Task: estimate the harmonic transition-state theory on r2SCAN+rVV10//rev-vdW-DF2 result for SiH4* + F* → SiH3* + HF* on the Si-terminated PtSi(011) surface (b < a < c) (remark: the same calculation in rev-vdW-DF2 missed its lab check on barriers).
Answer: log10 of the forward rate constant in s⁻¹ (200 °C, per site at unit coverages) -7.1, log10 of the forward rate constant in s⁻¹ (300 °C, per site at unit coverages) -3.8, log10 of the forward rate constant in s⁻¹ (400 °C, per site at unit coverages) -1.5 and log10 of the backward rate constant in s⁻¹ (300 °C, per site at unit coverages) 4.7

Task: estimate the rev-vdW-DF2 result for an ordered monolayer of the carboxylic acid C9H18O2 (R-COOH → RCOO* + ½ H2, R = octyl) on (0001) face of bare ruthenium (coverage 4.54 molecules nm⁻², 2 per surface cell).
Answer: number of gauche bonds in the tails 0 per cell, mean number of bonds to the surface 2 per molecule and mean bond length from the molecule's O to the surface's Ru 2.09 Å

Q: What does HISS give for F on O's site in amorphous InGaZnO4 of low density (4.75 g/cm³) (at an O site originally bonded to Ga at 1.81 Å, In at 2.05 Å, In at 2.21 Å, Fermi level at the conduction band minimum, against ½F2 and ½O2) (remark: a learned potential made the glass; not checked against measurements; one site in one model; may include the glass's own relaxation)?
A: The formation energy (charge +1) is 0.15 eV and the formation energy (charge -1) is 0.30 eV.

Task: estimate the HSE06+rVV10 on r2SCAN+rVV10 geometries result for one Y atom on suspended graphene with a V2 defect whose 4 dangling-bond atoms are exchanged alternately for N and O (remark: not checked against measurements; leaving the opening costs more).
Answer: barrier to pass through the sheet from where it lands 1.97 eV

Q: What does r²SCAN give for the bcc Ta Σ3[1-10](77-8)/(-1-14) ATGB?
A: The radius of the largest interstitial hole, to the nearest nucleus is 2.01 Å.

Task: estimate the r²SCAN result for an O atom (of a hydroxyl; neighbours In at 2.18 Å (which has 6 O), In at 2.20 Å (5 O), Zn at 2.33 Å (5 O); H at 0.983 Å; 0.98 Å from the defect) at interstitial H (charge +1; as a hydroxyl; nearest metals In at 2.5 Å, In at 2.7 Å, Zn at 2.8 Å, In at 2.9 Å and In at 3.0 Å) in a-InGaZnO (In:Ga:Zn = 5:1:3) (remark: not checked against measurements; a learned potential made the glass; without the cell's charged background, about 0.2 eV higher per unit of positive charge; with the core hole its sign may differ).
Answer: initial-state O 1s binding-energy shift (relative to its element's mean in the defect-free film) 1.08 eV and initial-state O 1s binding-energy shift (relative to the same atom without the defect) 1.15 eV

Q: What does scalar-relativistic Hartree-Fock give for a neutral Li atom interacting with a neutral Hf atom in vacuum (b = 0 trajectory on the lowest electronic state found, as a function of relative translational energy) (remark: not checked against measurements; lacks spin-orbit coupling, which matters here)?
A: The distance of closest approach (at 1 eV) is 2.078 Å, the distance of closest approach (at 3 eV) is 1.715 Å, the distance of closest approach (at 10 eV) is 1.323 Å, the distance of closest approach (at 30 eV) is 1.033 Å and the distance of closest approach (at 100 eV) is 0.749 Å.

Q: What does TASK on r2SCAN geometries give for hexagonal GaN (P63mc) with Te substituting for 6.25% of the N atoms (2.7×10²¹ cm⁻³) (neutral dopants in a periodic supercell, undoped r2SCAN lattice parameters, without SOC) (remark: not checked against measurements; its carriers are neither clearly free nor bound; the valence band edge is ill-defined)?
A: The calculated mean energy of the Te p level in the gap (above the valence band edge) is 0.67 eV, the calculated bottom of the Te p level in the gap (above the valence band edge) is 0.33 eV, the calculated top of the Te p level in the gap (above the valence band edge) is 1.18 eV, the filling of the Te p level in the gap is 100 % and the share on Te of the Te p level in the gap is 39 %.

Task: estimate the transition-state theory on HSE06-D3(BJ)//r2SCAN+rVV10 result for the reaction aniline → NHPh* + H* (by N-H scission, opening one of the surface's Si-O bonds) on α-cristobalite SiO2(101) with 4.9 Cl per nm² (1.63 nm² cell, gas at 10 Pa) (remark: r2SCAN+rVV10 missed its lab check on sticking probabilities; the product can fall back, so it assumes a further step that takes 1 s; with estimated vibrations).
Answer: log10 of the net rate per site in s⁻¹, ignoring competing reactions (150 °C) -22.8, log10 of the net rate per site in s⁻¹, ignoring competing reactions (250 °C) -21.2, log10 of the net rate per site in s⁻¹, ignoring competing reactions (350 °C) -20.1 and log10 of the net rate per site in s⁻¹, ignoring competing reactions (450 °C) -19.3

Task: estimate the HSE06 result for the (V_{N} + H_{i}) complex in h-BN (at the measured lattice, charge +1, spin 1/2, about Cs symmetry, nucleus: N with 3 B at 1.39 to 1.47 Å, 1.39 Å from the atom with the most spin, mean of 2 alike) (remark: this charge is never the stable one).
Answer: net p spin on the atom (in its PAW sphere) 0.015 electrons

Q: What does HSE06 ΔSCF on r2SCAN geometries give for Rh_{In} in bixbyite In2O3 (charge 0, on the In site with 6 O at 2.18 Å, atom: O with 1 Rh at 2.08 Å and 3 In at 2.16 to 2.22 Å, 2.1 Å from the defect) (remark: such values missed their lab check)?
A: The core-level O 1s binding-energy shift (relative to the perfect crystal) is -0.01 eV.

Q: What does r²SCAN give for polar orthorhombic (Pca21) HfO2 with Zr on 25% of the cation sites, with the dopants filling adjacent cation planes in turn, normal to the polar phase's c axis (stress-free, Hf24Zr8O64 cell) (remark: not checked against measurements)?
A: The Hill bulk modulus is 219 GPa and the Hill shear modulus is 116 GPa.